AM05 predicts that GaYH$_{6}$ (space group Fm$\bar{3}$m) has a bulk modulus of 44 GPa.

PBEsol gives NiNb$_{2}$Sb (space group P2$_{1}$/m) (keeping the Nb$_{2}$NiAs lattice) a bulk modulus of 289 GPa.

PET-OMAD-S (machine-learned potential) predicts that Al$_{2}$Ga$_{2}$BSb$_{5}$ (space group R3m) has a bulk modulus of 55 GPa.

MACE-MPA-0 (machine-learned potential) gives Al$_{2}$Ga$_{4}$As$_{3}$Sb$_{3}$ (space group P3m1) a bulk modulus of 53 GPa.

PET-OMAD-S (machine-learned potential) gives Bi$_{3}$InAu$_{2}$ (space group P4/mmm) a bulk modulus of 66 GPa.

PET-OMat-S (machine-learned potential) gives Al$_{2}$Ag$_{5}$ (space group I4/mmm) a bulk modulus of 90 GPa.

PET-OMat-S (machine-learned potential) predicts that TlAg$_{2}$CsSe$_{2}$ (space group P$\bar{3}$m1) has a bulk modulus of 29 GPa.

r2SCAN predicts that SnCu$_{14}$Mn (space group P4/mmm) has a bulk modulus of 146 GPa.